First-principles data

Within PBEsol on r2SCAN geometries, Y on Al's site (2.4 Å into the amorphous Al2O3 from the electrode's outer plane; nearest its centre are Y at 0.0 Å, O at 2.1 Å and O at 2.1 Å) in a stack of Mo(110)/a-Al2O3/Mo(110) (+6.2 O/nm²) (remark: atoms' shifts narrowly missed their lab check; one small model of the interface; the stack has a lower, rebuilt form) is found to have a defect-induced initial-state ΔEB(Al 2p) for one atom at a distance of 3.0 Å from the defect center of -0.18 eV, a defect-induced initial-state ΔEB(Al 2p) for one atom at a distance of 3.2 Å from the defect center of -0.28 eV, a defect-induced initial-state ΔEB(Mo 3d) for one atom at a distance of 3.2 Å from the defect center of -0.08 eV, a defect-induced initial-state ΔEB(O 1s) for one atom at a distance of 3.2 Å from the defect center of 0.08 eV, a defect-induced initial-state ΔEB(Mo 3d) for one atom at a distance of 3.3 Å from the defect center of 0.05 eV and a defect-induced initial-state ΔEB(O 1s) for one atom at a distance of 3.3 Å from the defect center of -0.01 eV.
Within PBEsol on HSE06 geometries, an As dangling bond (backed by one Al, one Ga and one In) with added OH (charge 0; 0.6 Å into the In0.5Ga0.5As from the interface; nearest its centre are O at 0.6 Å, H at 1.1 Å and As at 1.5 Å) in a stack of Al2O3 on As-terminated In0.5Ga0.5As(001) (remark: atoms' shifts narrowly missed their lab check; one small model of the interface; the alloy is an ordered stand-in) is found to have a defect-induced initial-state ΔEB(Al 2p) for one atom at a distance of 4.5 Å from the defect center of 0.03 eV.
Within PBEsol on HSE06 geometries, an O vacancy with added 2 H (charge +4; 2.4 Å into the amorphous Al2O3 from the interface; nearest its centre are H at 0.7 Å, O at 1.1 Å and Al at 2.0 Å) in a stack of Al2O3 on SiO2 (both amorphous) (remark: atoms' shifts narrowly missed their lab check; one small model of the interface; includes a wider rearrangement of the stack; an unsure alignment; atoms move off their sites; the passivant doesn't stay bonded at the defect) is found to have a defect-induced initial-state ΔEB(Al 2p) for one atom at a distance of 2.9 Å from the defect center of 1.46 eV, a defect-induced initial-state ΔEB(Al 2p) for one atom at a distance of 3.1 Å from the defect center of 0.77 eV, a defect-induced initial-state ΔEB(O 1s) for one atom at a distance of 3.1 Å from the defect center of 2.20 eV, a defect-induced initial-state ΔEB(O 1s) for one atom at a distance of 3.2 Å from the defect center of 1.62 eV, a defect-induced initial-state ΔEB(O 1s) for one atom at a distance of 3.5 Å from the defect center of 1.77 eV and a defect-induced initial-state ΔEB(Al 2p) for one atom at a distance of 3.6 Å from the defect center of 1.14 eV.